Calculated properties

According to PBEsol, a sheet of ZrSn2PtSe8 (+1.5% biaxial strain in its plane) has a strain energy of 3.662 meV atom⁻¹ and an average in-plane stress σ_2D (+ tensile, − compressive) of 1.033 N/m.
According to rigid-ion Morse (force field), ZnMg5O6 (C2/m) (-2.4% uniaxial strain along [100]) has a strain energy of 4.612 meV atom⁻¹ and a uniaxial stress (+ tensile, − compressive) of -6.761 GPa.
At the r2SCAN level, ZnSiO3 (C2/m) (+3% uniaxial strain along [010]) shows a strain energy of 7.871 meV atom⁻¹ and a uniaxial stress (+ tensile, − compressive) of 8.649 GPa.
According to MACE-MPA-0 (machine-learned potential), Co5Ag6Cu (P3m1) (-3.6% biaxial strain in the (10-10) plane) has a strain energy of 23.67 meV atom⁻¹ and an average in-plane normal stress (+ tensile, − compressive) of -7.466 GPa.
According to LDA, tetragonal rutile SnO2 (-3% uniaxial strain along [001], other dimensions held) has a strain energy of 14.84 meV atom⁻¹ and a uniaxial stress (+ tensile, − compressive) of -13.96 GPa.
At the PBEsol level, delafossite CuInO2 (R-3m) (-3% biaxial strain in the (0001) plane, other dimensions held) shows a strain energy of 21.98 meV atom⁻¹ and an average in-plane normal stress (+ tensile, − compressive) of -8.739 GPa.
At the SCAN level, CuAu-I ordered InGaAs2 (P-4m2) (+1.5% biaxial strain in the (001) plane) shows a strain energy of 3.323 meV atom⁻¹ and an average in-plane normal stress (+ tensile, − compressive) of 1.514 GPa.
According to LDA, CuZnMg (Imma) (+1.2% uniaxial strain along [100]) (remark: doubtful) has a strain energy of 0.833 meV atom⁻¹ and a uniaxial stress (+ tensile, − compressive) of 2.099 GPa.